{"compound": "K2ZnSiO4", "space_group": "Pca21, no. 29", "method": "DFT-r2SCAN", "theoretical electronic band gap [eV]": 4.32}
{"compound": "FeAu3In20Se32", "space_group": "C2, no. 5", "method": "r2SCAN+rVV10", "theoretical electronic band gap [eV]": 0.00}
{"compound": "MoCoGe", "space_group": "Pnma, no. 62", "method": "DFT-HSE06", "theoretical electronic band gap [eV]": 0.00}
{"compound": "Ag2HgSnTe2S2", "space_group": "C2, no. 5", "method": "evGW0", "theoretical electronic band gap [eV]": 0.55}
{"compound": "Nd2MgSnO6", "space_group": "P21/c, no. 14", "method": "DFT-HSE06", "remark": "4f levels left out", "theoretical electronic band gap [eV]": 5.91}
{"compound": "As16S17", "space_group": "P2", "method": "DFT-HSE06", "theoretical electronic band gap [eV]": 2.95}
{"compound": "Li2Mg2Si4O11", "space_group": "P-1, no. 2", "method": "DFT-HSE06", "theoretical electronic band gap [eV]": 6.96}
{"compound": "Ruddlesden–Popper Ba3Zr2O7", "method": "DFT-HSE06", "theoretical electronic band gap [eV]": 4.71}
{"compound": "LiNbO3-type zinc metastannate", "observed": "band gap = 3.4 eV", "method": "DFT-r2SCAN", "theoretical electronic band gap [eV]": 1.98}
{"compound": "Sc7Ir2S2", "space_group": "Imm2, no. 44", "method": "r2SCAN+rVV10", "theoretical electronic band gap [eV]": 0.00}
{"compound": "Hg8Cd3FeTe12", "space_group": "P1, no. 1", "method": "DFT-HSE06", "theoretical electronic band gap [eV]": 0.66}
{"compound": "MgAlSiN3", "space_group": "P21, no. 4", "method": "HSE06+D3", "theoretical electronic band gap [eV]": 5.79}